Calculated properties

compound  system  functional  Si-F distance at the transition state (a bond that the reaction forms) [Å]  fluorine–sulfur separation in the transition state for the bond that breaks [Å]  lower bound on the imaginary frequency of the transition state [cm^-1]
H-terminated Si(110) (one H per surface Si atom)  etch step (*Si)(*SiH)2Si• + SF4(g) → (*Si)(*SiH)2SiF + SF3(g) (the dangling bond taking F from SF4), 1.25 nm² cell  r²SCAN+rVV10  2.31  1.89  219